{"compound": "Al3Ti", "space_group": "#139", "system": "point defect Cl_i, most stable site, Cl next to 3 Al and 2 Ti, host Al displaced off the lattice sites", "method": "r2SCAN", "vibrational energy ħω of Cl in the fixed host (lowest of three modes) [meV]": 28, "vibrational energy ħω of Cl in the fixed host (middle of three modes) [meV]": 47, "vibrational energy ħω of Cl in the fixed host (highest of three modes) [meV]": 50}